First-principles data

the O-site N dopant in a-Ga₂O₃ (in place of an O atom that had three Ga nearest neighbors at 1.83, 1.91 and 1.92 Å) was studied in r2SCAN meta-GGA (remark: a learned potential made the glass; not checked against measurements, and a related check on crystals missed; a single hole may be bound too weakly; one site in one model), where its effective correlation energy U equals 0.95 eV.
The etch step (*O)2SiF2 + HF(g) → (*O)SiF3 + *OH (HF breaking the Si-O back bond; once the site has reacted with 1 HF) on amorphous SiO2 with 1.4 free OH per nm² (at the Si that starts bonded to F at 1.58, F at 1.58, O at 1.59 and O at 1.60 Å, whose 1.60 Å bond breaks, 1.45 nm² cell) was studied in HSE06-D3(BJ)//r²SCAN+rVV10 with a ωB97M-V cluster correction (remark: r2SCAN+rVV10 missed its lab check on barriers; one patch of a glass that a learned potential made; one site of one small amorphous model; the surface is metastable, as it has a lower form), where its activation barrier (from the adsorbed state) equals 1.02 eV, its transition-state energy (relative to the separated reactants) equals 0.59 eV and its reverse barrier equals 0.95 eV.
Within DD-PBE0 on r²SCAN geometries, amorphous InGaZnO₄ with one added Rh atom (total charge +2, sample mean over the set of cells) (remark: not checked against measurements; a learned potential made the glass; charge or spin leaves the guest in some cells; an electronic state is unsure; a lower path may be missing) is found to have a barrier to migrate 10 Å from its lowest site of 2.94 eV.
Within ωB97M-V//ωB97X-D3(BJ), gaseous BCl2(OH2) (name: aquadichloroboron) is found to have a B 2s share of the extra electron's orbital in the fragmented anion of 38 %, a B 2p share of the extra electron's orbital in the fragmented anion of 25 %, a Cl 3p share of the extra electron's orbital in the fragmented anion of 20 %, a O 2p share of the extra electron's orbital in the fragmented anion of 5 %, a share of the extra electron's orbital in the fragmented anion that lies outside the free atoms' occupied shells of 8 % and a root-mean-square radius of the extra electron's orbital in the fragmented anion of 1.8 Å.